We ran WC on Zr4N3 (R3m) (remark: doubtful: the average over energy may be far from the value at the Fermi level itself, and can even change the other way) and found that its density of states within about 0.2 eV of the Fermi level is 0.642 states/eV per atom. We ran PET-OMAD-S (machine-learned potential) on CsLiTe2Zn (I-4m2) (remark: without LO-TO splitting) and found that its highest zone-center phonon frequency is 333 cm⁻¹. When AgH4WNO4 (I-4) is calculated with DD-RSH-CAM, the calculated band gap is 6.97 eV. When Cu3Hf2Pt3 (Pmmm) is calculated with DFT-r2SCAN, the density is 15.44 g/cm³, the mean distance to the nearest neighbour is 2.749 Å, the lattice constant a is 3.967 Å, the lattice constant b is 4.018 Å, the lattice constant c is 7.644 Å and the mean distance from the Cu site to its 12 nearest neighbours is 2.781 Å. When ordered Ti2NiSi1.5Ge0.5 (Amm2) (on the lattice of Ti4Pd2Si3Ge) is calculated with HSEsol, the density of states within about 0.2 eV of the Fermi level is 0.322 states/eV per atom. We ran CHGNet 0.3.0 (machine-learned potential) on orthorhombic ZnSnN2 (Pna21) and found that its volume is 13.9 Å³ per atom. We ran DFT-r2SCAN on Au2Cu (Fmmm) (I4mm order) and found that its volume is 15.6 Å³ per atom. When TaWCo9Cu (R3m) is calculated with SevenNet-0 (machine-learned potential), the bulk modulus is 214 GPa. When stannite CdCu2GeTe4 (+2.4% biaxial strain in the (001) plane) is calculated with DFT-PBEsol, the volume is 28.3 Å³ per atom. When CrMg2N4Ta (P2/m) is calculated with PBEsol+DMFT, the largest lasting moment of a d shell in the paramagnet is 2.840 μB and the largest instantaneous moment of a d shell is 3.066 μB. We ran DFT-HSE06 on Ba3V2O8 (R-3m) (+1% uniaxial strain along [1-100], other dimensions held) and found that its calculated smallest direct gap is 5.493 eV and its median energy of the optical transitions is 9.342 eV. In experiments on unstrained Ba3V2O8 (rhombohedral, R-3m), the optical gap is 4.0 eV (fundamental absorption boundary, optical absorption). We ran r²SCAN0 on CaO8P2Zr (C2/m) and found that its calculated smallest direct gap is 6.793 eV. We ran PET-OMat-S (machine-learned potential) on Si2Zr (P6_222) and found that its bulk modulus is 120 GPa. When Ca3Hf2Te7 (I4/mmm) is calculated with SCAN, the density of states within about 0.4 eV of the Fermi level is 0.195 states/eV per atom. We ran DFT (LDA) on CoGe2Ni3Si2 (Pm) and found that its density of states within about 0.2 eV of the Fermi level is 0.310 states/eV per atom. We ran DFT-PBEsol on NbO8ScTaY (P2) (+3% uniaxial strain along [100]) and found that its energy relative to the unstrained cell is 5.859 meV/atom and its uniaxial stress, positive in tension is 5.653 GPa.